| formula | case | functional | Hirshfeld spin population on the hydroxo ligand | Hirshfeld spin population on the tert-butoxo ligand |
|---|---|---|---|---|
| gaseous CrO2(OH)(OtBu)⁻ | doublet, anion of: (tert-butoxo)(hydroxo)dioxochromium | ωB97X-D3(BJ) | 0.03 | 0.04 |